[r²SCAN] NiRhSn2 (Pmc2_1): unscreened plasma energy of free electrons = 4.04 eV, least unscreened plasma energy over polarisations = 3.10 eV, lowest plasmon = 15.52 eV, plasmonic quality −ε1/ε2 at 633 nm = 0.05, sunlight absorbed by an opaque piece = 44 %, daylight through a 10 nm film = 27 %
[r²SCAN] Ca2Al7 (R-3m): states at the Fermi level per eV per atom of its element (Ca 3d) = 0.36, states at the Fermi level per eV per atom of its element (Al 3p) = 0.29
[r²SCAN] Au6In5 (Cmmm): states at Fermi level with spin-orbit coupling = 0.35 per eV per atom
[r²SCAN] CaNiSi (P21/c): elastic constant (C11) = 107 GPa, elastic constant (C12) = 19.6 GPa, elastic constant (C13) = 39.6 GPa, elastic constant (C22) = 89.9 GPa, elastic constant (C23) = 58.7 GPa, elastic constant (C33) = 120 GPa
[r²SCAN] Ag4Ba3Pt2 (C2/m): colour CIELAB (L*) = 71, colour CIELAB (a*) = 2, colour CIELAB (b*) = 2, colour CIELAB (C*) = 2
[r²SCAN+rVV10] RbK2AsCl6 (R3): mean Bader charge (Rb) = 0.86 e, mean Bader charge (K) = 0.87 e, mean Bader charge (As) = 1.39 e, mean Bader charge (Cl) = -0.67 e
[r²SCAN] Ga3Ni4SiSr2 (P-4m2): unscreened plasma energy of free electrons = 4.15 eV, least unscreened plasma energy over polarisations = 2.77 eV, lowest plasmon = 13.15 eV, plasmonic quality −ε1/ε2 at 633 nm = 0.69, sunlight absorbed by an opaque piece = 34 %, daylight through a 10 nm film = 35 %
[r²SCAN+rVV10] C14H9ClN2 (P21): energy above hull = 263 meV/atom, cohesive energy = 5.36 eV/atom, density = 1.53 g/cm³
[r²SCAN+rVV10] strontium nitride iodide (Sr2NI) (P6_3/mmc): calculated least direct gap = 2.30 eV, calculated band gap with spin-orbit coupling = 2.30 eV
[r²SCAN] SrRu2Ga3 (Cmcm): electrons per atom (filled shells, Ru 4d) = 7.5, band centre from the Fermi level (filled shells, Ru 4d) = -2.03 eV, electrons per atom (filled shells, Ga 4s) = 1.1, band centre from the Fermi level (filled shells, Ga 4s) = -6.77 eV, electrons per atom (filled shells, Ga 4p) = 2.2, band centre from the Fermi level (filled shells, Ga 4p) = -3.01 eV
[r²SCAN shifted to the HSE06 gap] BaCu2CdF8 (I422): refractive index at 589 nm (across c) = 1.53, refractive index at 589 nm (along c) = 1.55
[r²SCAN] Au4Ba (I4/mmm): absorption of a small sphere in water (400 to 700 nm) = 24 μm²/μm³, absorption of a small sphere in water (700 to 1350 nm) = 5.7 μm²/μm³
[r²SCAN+rVV10] InTe2Ti (P-3m1): mean Bader basin volume (In) = 28.6 Å³, mean Bader basin volume (Ti) = 11.7 Å³, mean Bader basin volume (Te) = 35.5 Å³
[r²SCAN] PdSbSn (P2_1/c): reflectance (450 nm) = 61 %, reflectance (550 nm) = 59 %, reflectance (633 nm) = 60 %, reflectance (650 nm) = 61 %
[r²SCAN] AuIrSn2 (P-3m1): permittivity at 633 nm (ε1) = -4.1, permittivity at 633 nm (ε2) = 17
[r²SCAN] Ag12GaMg3 (P4/mmm): wavelength (dip in reflectance) = 450 nm, reflectance (dip in reflectance) = 53 %
[r²SCAN] GaInLa (Imma): wavelength (dip in reflectance) = 520 nm, reflectance (dip in reflectance) = 44 %
[r²SCAN] GaLaO8P2 (P-3): energy of formation = -2.77 eV per atom
[r²SCAN+rVV10] AgCl5MgRb2 (Cmc2_1): hole mass (along c) = 3.1 m_e, hole mass (along a) = 3.6 m_e
[r²SCAN] CoIn3 (P4_2/mnm): shear modulus = 47.9 GPa, Young's modulus = 121 GPa, Poisson ratio = 0.26, density = 8.17 g/cm³, hydrostatic bulk modulus = 82.8 GPa, universal anisotropy index = 0.17
[r²SCAN] PdAu2Sn2 (C2/c): interband ε2 (0.5 eV) = 105, interband ε2 (0.75 eV) = 75, interband ε2 (1 eV) = 54, interband ε2 (1.25 eV) = 41, interband ε2 (1.5 eV) = 36, interband ε2 (2 eV) = 24
[r²SCAN] NSr6Zn2 (P2_1/c): nearest neighbours (Sr–N) = 2.58 Å, nearest neighbours (Sr–Zn) = 3.29 Å
[r²SCAN] tungsten diboride (WB2) (R-3m): mean Bader basin volume (W) = 12.4 Å³, mean Bader basin volume (B) = 7.5 Å³
[r²SCAN+U+rVV10] CdCl8Fe2Rb (C2/m): electrons per atom (filled shells, Cl 3p) = 5.6, band centre from the Fermi level (filled shells, Cl 3p) = -2.98 eV
[r²SCAN] Ba2Ga4GeIn3 (P-4m2): quadrupole coupling size (Ge) = 51.2 MHz, highest NQR line (Ge) = 8.53 MHz
[r²SCAN] Ga4Ni3Y2Zn (P-4m2): electrons per atom (filled shells, Y 4d) = 2.1, band centre from the Fermi level (filled shells, Y 4d) = -2.41 eV, electrons per atom (filled shells, Ni 3d) = 8.9, band centre from the Fermi level (filled shells, Ni 3d) = -1.80 eV, electrons per atom (filled shells, Zn 3d) = 9.9, band centre from the Fermi level (filled shells, Zn 3d) = -7.53 eV
[r²SCAN] CuGaIn (P4/nmm): reflectance (450 nm) = 83 %, reflectance (550 nm) = 79 %, reflectance (633 nm) = 67 %, reflectance (650 nm) = 64 %
[r²SCAN+rVV10] As4Eu3Si2 (P2_1/c): mean Bader basin volume (Eu) = 20.7 Å³, mean Bader basin volume (Si) = 15.1 Å³, mean Bader basin volume (As) = 32.2 Å³
[r²SCAN+rVV10] B5Bi3O12 (Pnma): bulk over shear modulus = 2.08, longitudinal sound speed = 4.47 km/s, transverse sound speed = 2.42 km/s, mean sound speed = 2.70 km/s, Debye temperature = 355 K, minimum lattice thermal conductivity = 1.0 W/(m K)
[r²SCAN+rVV10] Br6CaK2Mg (P2_1/c): nearest neighbours (Mg–Br) = 2.66 Å, nearest neighbours (Ca–Br) = 2.86 Å, nearest neighbours (K–Br) = 3.25 Å
[r²SCAN+rVV10] Bi4GaIn3 (P-43m): calculated band gap with spin-orbit coupling = 0.00 eV
[r²SCAN+U] BaF6SrV (P-31c): bulk over shear modulus = 3.23, longitudinal sound speed = 4.34 km/s, transverse sound speed = 2.03 km/s, mean sound speed = 2.29 km/s, Debye temperature = 258 K, minimum lattice thermal conductivity = 0.67 W/(m K)